GeSi3C4 (space group P3m1), -1.5% uniaxial strain along [0001] | PET-OMat-S+D3(BJ) (machine-learned potential) | energy relative to the unstrained structure 4.010 meV per atom | σ_uniaxial (tensile > 0) -7.907 GPa
rutile SnO₂, +1.5% biaxial strain in the (001) plane | PET-MAD-S 1.6 (machine-learned potential) | energy relative to the unstrained structure 5.175 meV per atom | average in-plane normal stress (+ tensile, − compressive) 4.456 GPa
HT-LiCoO₂, +1.5% uniaxial strain along [0001] | PBE | energy relative to the unstrained structure 0.949 meV per atom | σ_uniaxial (tensile > 0) 2.925 GPa
GeSi₅N₈ (space group Pm), -3% biaxial strain in the (001) plane, other dimensions held | PBEsol (remark: doubtful) | energy relative to the unstrained structure 35.52 meV per atom
Y3In4AlN8 (space group C222), +4.5% uniaxial strain along [100], other dimensions held | PBEsol | energy relative to the unstrained structure 21.24 meV per atom | σ_uniaxial (tensile > 0) 11.40 GPa
Sn₈S₂Se₃Te₃ (space group Pmm2), +2% biaxial strain in the (010) plane | PBE | energy relative to the unstrained structure 4.285 meV per atom | average in-plane normal stress (+ tensile, − compressive) 1.123 GPa
Al₃P₂As (space group P3m1), -0.8% biaxial strain in the (0001) plane | MACE-MPA-0 (machine-learned potential) | energy relative to the unstrained structure 1.612 meV per atom | average in-plane normal stress (+ tensile, − compressive) -1.514 GPa
TlInN2 (space group P3m1), +2% biaxial strain in the (10-10) plane, other dimensions held | PBEsol | energy relative to the unstrained structure 9.780 meV per atom | average in-plane normal stress (+ tensile, − compressive) 5.035 GPa
PtPd₂NiSi₄ (space group Pm), +1% biaxial strain in the (001) plane | MACE-MPA-0 (machine-learned potential) | energy relative to the unstrained structure 1.820 meV per atom | average in-plane normal stress (+ tensile, − compressive) 2.023 GPa
SnSiO₄ (space group Cmmm), +0.5% uniaxial strain along [001] | rigid-ion Morse (force field) | energy relative to the unstrained structure 0.240 meV per atom | σ_uniaxial (tensile > 0) 1.511 GPa
GeSi₂N₄ (space group Cc), +1% biaxial strain in the (010) plane, other dimensions held | PBE | energy relative to the unstrained structure 3.127 meV per atom | average in-plane normal stress (+ tensile, − compressive) 5.413 GPa
SrCd₂As₂ (space group P3̄m1), +2% uniaxial strain along [1-100] | PBEsol | energy relative to the unstrained structure 2.534 meV per atom | σ_uniaxial (tensile > 0) 1.740 GPa